DFT results

* freestanding AlN thin film with (10-10) orientation and 6 cation layers derived from the wurtzite structure (P63mc), 2×1 cell, with 3 H2O taken up on each face per 31 Å² cell: PBEsol on r2SCAN+rVV10 geometries (remark: the same calculation in r2SCAN+rVV10 missed its lab check) surface energy (mean of both faces, relative to the crystal and free H2O at 0 K) -1.6 J m-2, reaction energy per H2O taken up by the bare film (negative if exothermic) -2.515 eV
* a free-standing (011) film of 8 cation layers cut from polar orthorhombic (Pca21) Hf0.5Zr0.5O2, polar axis c, Hf and Zr in alternate planes, with 1 × (OH⁻ added on the positive face and H⁺ added on the negative face) per 37 Å² cell: LDA on r2SCAN+rVV10 geometries (remark: not checked against measurements) surface energy (mean of both faces, relative to the crystal and free H2O at 0 K) 1.2 J m-2, E_rel w.r.t. monoclinic P21/c bulk and H2O(g) at 0 K 408.2 meV per cation, parent-crystal ΔE vs. bulk monoclinic (P21/c) 43.3 meV per cation
* slab model of the monoclinic ZrO2 (001) surface (P21/c, free-standing, 2 cation layers), with 2 × (O replaced by 2 F) on each face per 27 Å² cell: r2SCAN on r2SCAN+rVV10 geometries (remark: not checked against measurements) surface energy (mean of both faces, relative to the crystal and free HF and H2O at 0 K) -1.1 J m-2, relative energy ΔE with the bulk m-phase (P21/c) and isolated HF and H2O at 0 K as reference states -938.9 meV per cation, oxygen-to-fluorine substitution energy of the bare film per O replaced by 2 F (reactant HF, byproduct H2O, negative if favorable) -2.453 eV, abs. face-to-face vacuum-level offset 0.00 eV
* free-standing TiO2(110) thin film (rutile, P42/mnm, 4 cation layers), 2×1 cell, with 2 × (O replaced by NH) on each face per 38 Å² cell: r2SCAN+rVV10 (remark: not checked against measurements) surface energy (mean of both faces, relative to the crystal and free NH3 and H2O at 0 K) 1.7 J m-2, substitution energy relative to the clean slab, per O replaced by NH, with NH3 as reactant and H2O as by-product (negative if exothermic) 1.033 eV
* a free-standing (01-12) film of 8 cation layers cut from α (corundum, R-3c) Al2O3, indexed on a 4.8 × 4.8 × 13.0 Å cell, at +2% biaxial strain, bare: PBEsol on r2SCAN+rVV10 geometries (remark: not checked against measurements) surface energy (mean of both faces, relative to the equally strained crystal) 1.8 J m-2, energy relative to the bulk α (corundum, R-3c) phase without strain 365.2 meV per cation, energy of the equally strained crystal that it was cut from relative to the bulk α (corundum, R-3c) phase without strain 11.6 meV per cation, abs. face-to-face vacuum-level offset 0.00 eV
* unsupported 8-cation-layer (101) slab cleaved from ferroelectric o-HfO2 (Pca21), polar axis c, with 1 × (O replaced by N on the positive face and O replaced by F on the negative face) per 36 Å² cell: r2SCAN on r2SCAN+rVV10 geometries (remark: not checked against measurements) surface energy (mean of both faces, relative to the crystal and free HF and NH3 and H2O at 0 K) 2.0 J m-2, energy relative to the bulk monoclinic (P21/c) phase and free HF and NH3 and H2O at 0 K 628.7 meV per cation, parent-crystal ΔE vs. bulk monoclinic (P21/c) 61.7 meV per cation, energy change from the bare film (per pair of charges put on the faces, taking up HF and NH3 and giving off H2O, negative if favorable) -0.461 eV, vacuum level (VL) offset of the +P face with respect to the −P face -0.74 eV
* a free-standing (100) film of 2 cation layers cut from body-centred tetragonal (P42/mnm) GaN, indexed on a 5.5 × 5.5 × 3.2 Å cell, bare: HSE06 on r2SCAN+rVV10 geometries (remark: not checked against measurements) surface energy (mean of both faces) 1.0 J m-2, energy referenced to the bulk hexagonal wurtzite (P63mc) crystal 670.6 meV per cation, energy of the crystal that it was cut from relative to the bulk wurtzite (P63mc) phase 103.4 meV per cation, abs. face-to-face vacuum-level offset 0.00 eV
* NbSi2 (11-21) surface [P6422, hexagonal], outer planes as cut: NbSi2/Si/NbSi/Si at depths of 0.0/0.3/0.4/1.8 Å: r2SCAN+rVV10//rev-vdW-DF2 (remark: not checked against measurements) surface energy 2.9 J m-2
* HfSi (111) surface [Pnma, orthorhombic], outer planes as cut: Si/Hf/Hf/Si at depths of 0.0/0.3/0.6/0.9 Å, axes: 6.9 × 3.8 × 5.2 Å: RPBE//rev-vdW-DF2 (remark: not checked against measurements) surface energy 2.0 J m-2
* Ta [Im-3m], (4 3 -1) surface, unreconstructed, vicinal to (110): LDA on rescaled PBEsol geometries (remark: not checked against measurements) surface energy 2.9 J m-2
* Cu [Fm-3m], (13 11 -1) surface, unreconstructed, vicinal to (110): r2SCAN+rVV10 on rescaled PBEsol geometries (remark: not checked against measurements) surface energy 2.1 J m-2
* RuSi (100) surface [Pm-3m, cubic], outer planes as cut: Si/Ru/Si/Ru at depths of 0.0/1.5/2.9/4.4 Å: RPBE//rev-vdW-DF2 (remark: not checked against measurements) surface energy (at mid-range chemical potentials) 2.7 J m-2
* Ir (211) surface [Fm-3m, cubic]: RPBE//rev-vdW-DF2 (remark: not checked against measurements) surface energy 2.5 J m-2
* Pt2Si (213) surface [I4/mmm, tetragonal], outer planes as cut: Si/Pt/Pt/Si at depths of 0.0/0.3/1.0/1.3 Å, axes: 4.0 × 4.0 × 6.0 Å: RPBE//rev-vdW-DF2 (remark: not checked against measurements) surface energy (at mid-range chemical potentials) 1.4 J m-2
* Si2Zr (001) surface [Cmcm, orthorhombic], axes: 3.7 × 14.8 × 3.7 Å: rev-vdW-DF2 (remark: not checked against measurements) surface energy 1.7 J m-2
* AlRu (501) surface [Pm-3m, cubic], unreconstructed, vicinal to Al-ended (100), lowest-energy edge termination in PBEsol at midway chemical potentials, whose least coordinated atom is Al with 6 neighbours, with 0.5 more Al atoms per period than the crystal and its terraces would have: DFT-PBEsol (remark: not checked against measurements) surface energy (chemical potentials midway between the pure elements' limits) 1.7 J m-2
* Al3V (211) surface [I4/mmm, tetragonal], outer planes as cut: Al/Al/V/Al at depths of 0.0/0.4/0.8/1.2 Å, axes: 3.8 × 3.8 × 8.3 Å: RPBE//rev-vdW-DF2 (remark: not checked against measurements) surface energy (at mid-range chemical potentials) 1.9 J m-2
* MoSi2, (5 4 -3) free surface, C11b structure, unreconstructed, vicinal to (110): LDA on rescaled PBEsol geometries (remark: not checked against measurements) surface energy 2.7 J m-2